DFT results

trigonal Pd₃Zr₂Mg (space group P3̄m1, trigonal) / r²SCAN / ε″ (interband, 3 eV) 8.2 / ε″ (interband, 5 eV) 10
CaAu2Al (space group Pnma) / r²SCAN / ε″ (interband, 3 eV) 8.8 / ε″ (interband, 5 eV) 5.8
ZrCuAu2Zn2 (space group P-3m1) / r²SCAN / ε″ (interband, 0.5 eV) 75 / ε″ (interband, 0.75 eV) 48 / ε″ (interband, 1 eV) 35 / ε″ (interband, 1.25 eV) 31 / ε″ (interband, 1.5 eV) 24 / ε″ (interband, 2 eV) 13
CeCo2As2 (space group I4/mmm) / r²SCAN / ε″ (interband, 0.5 eV) 49 / ε″ (interband, 0.75 eV) 44 / ε″ (interband, 1 eV) 32 / ε″ (interband, 1.25 eV) 27 / ε″ (interband, 1.5 eV) 23 / ε″ (interband, 2 eV) 17